Computed values

SbO2F [Cc]; rVV10; atomic volume 12.9 Å³/atom
Hf2PtS5Se [P3m1, no. 156], uniaxial strain ∥ [1-100]: +2%; rVV10; atomic volume 22.3 Å³/atom